Computed values

At the r2SCAN level, a sheet of ScBiSb2Te6 (+1.5% biaxial strain in its plane) (remark: doubtful) shows an E_vac − E_CBM of 4.02 eV.
According to LDA, Ni4AgZn5 in P4/mmm (-1.5% uniaxial strain along [110]) has a density of states N(E) averaged over approximately EF ± 0.2 eV of 0.332 states/eV per atom.
At the PBE level, Sr2RuPbO6 in P4/mmm shows a density of 6.624 g/cc, a nearest-neighbor distance averaged over all atoms of 2.185 Å, an a-axis length of 4.166 Å, a length of lattice vector c of 8.371 Å and an average nearest-neighbor distance at the 6-coordinate Pb site of 2.144 Å.
According to PBEsol+D3(BJ), GaAlBi2 in P3m1 (+1% biaxial strain in the (0001) plane) (remark: doubtful) has a density of states N(E) averaged over approximately EF ± 0.2 eV of 0.040 states/eV per atom.